DFT results

Q: What does HSE06 give for CaBiSe2Br (C2/m) (+1.5% biaxial strain in the (001) plane)?
A: The calculated smallest direct gap is 2.439 eV.

Q: What does r2SCAN give for Ga7N2P2Sb3 (R3m, #160) (on the lattice of In7N2P2Sb3)?
A: The D(E) averaged from about 0.4 eV below to about 0.4 eV above EF is 0.266 states/eV per atom.

Q: What does HSE06 give for MnS (P42/mnm) (at 2.5 GPa)?
A: The calculated energy band gap is 3.05 eV.

Task: estimate the PBEsol result for Co4ZnGaN2 (P-6m2).
Answer: cell volume per atom 9.9 Å³ per atom

Task: estimate the r2SCAN result for SnGeSi4C4 (Cm, #8).
Answer: minimum first-shell distance around Si 1.860 Å and longest Si–neighbour distance in the first coordination sphere 1.953 Å

Q: What does PBEsol give for ZrRuSi (P-62m) (+3% uniaxial strain along [11-20])?
A: The refractive index at 193 nm is 2.001 and the extinction coefficient κ (λ = 193 nm) is 1.977.

Q: What does r2SCAN give for Ag5Pt2 (I4/mmm, #139) (on the lattice of Ag5Cu2)?
A: The D(E) averaged from about 0.2 eV below to about 0.2 eV above EF is 0.528 states/eV per atom.

Q: What does DD-RSH-CAM give for IrSbP (P2_1/c, #14) (+0.8% biaxial strain in the (001) plane)?
A: The calculated smallest direct gap is 1.324 eV.

Task: estimate the PBEsol result for LaPtGe2Si (I4mm, #107).
Answer: lowest ω_opt(Γ) (< 0 if imaginary) 89.68 cm^-1

Task: estimate the WC result for VMn2Si (P4/mmm, #123).
Answer: element-resolved orbital moment for the most magnetic element 0.015 Bohr magnetons

Q: What does TPSS give for V2Ru3 (I4/mmm)?
A: The D(E) averaged from about 0.2 eV below to about 0.2 eV above EF is 0.832 states/eV per atom.

Task: estimate the SevenNet-l3i5 (machine-learned potential) result for FePt6Ni (P4/mmm, #123) (+1% biaxial strain in the (001) plane).
Answer: cell volume per atom 14.7 Å³ per atom

Task: estimate the PBEsol result for Cu2ZnSiSe2Te2 (C2).
Answer: unit-cell edge length a 12.67 Å, length of lattice vector b 5.731 Å, lattice constant c 5.712 Å, volumetric mass density 5.645 g cm⁻³, average nearest-neighbor distance ⟨dNN⟩ 2.415 Å and angle β between the conventional lattice vectors a and c 116.0 °

Task: estimate the PET-OMat-S (machine-learned potential) result for Co2Pt2Ni3 (R-3m).
Answer: shear modulus (VRH average) 96.61 GPa, polycrystalline Young's modulus (Hill) 251.1 GPa, C11 373.0 GPa, C12 151.6 GPa, C13 117.2 GPa and C33 363.2 GPa

Q: What does r2SCAN give for Ni2In (P-3m1)?
A: The formation energy is -0.05 eV/atom.

Task: estimate the SOGGA result for Ni2V2O7 (C2/c, #15) (on the lattice of Zn2V2O7).
Answer: calculated energy band gap 0.26 eV

Task: estimate the BEEF-vdW result for Mg2Si (Pnma) (+1.6% uniaxial strain along [001], other dimensions held).
Answer: D(E) averaged from about 0.4 eV below to about 0.4 eV above EF 0.227 states/eV per atom, strain energy Es 2.020 meV atom⁻¹ and σ (uniaxial, tension positive) 1.879 GPa

Task: estimate the PBEsol result for HfAl12 (Fm-3m).
Answer: D(E) averaged from about 0.4 eV below to about 0.4 eV above EF 0.416 states/eV per atom

Q: What does MACE-MPA-0 (machine-learned potential) give for Sc3AuIn2 (P4/mmm, #123)?
A: The lowest ω_opt(Γ) (< 0 if imaginary) is 55.40 cm^-1.

Q: What does mBJ give for Al2GeS (I-42d, #122) (at 4 GPa)?
A: The directionally averaged hole effective mass (harmonic mean) is 0.611 m0 and the median optical transition energy is 4.524 eV.

Task: estimate the r2SCAN+D3(BJ) result for SAsF3 (Pnma, #62).
Answer: cell volume per atom 20.2 Å³ per atom

Task: estimate the r2SCAN+D3(BJ) result for C8H7AsO2 (P2_1, #4).
Answer: cell volume per atom 11.1 Å³ per atom

Q: What does LDA give for Pd4Ni (I4/mmm, #139)?
A: The cell volume per atom is 13.4 Å³ per atom.

Task: estimate the PET-OMAD-S (machine-learned potential) result for YScTe4 (C2/c, #15).
Answer: cell volume per atom 27.7 Å³ per atom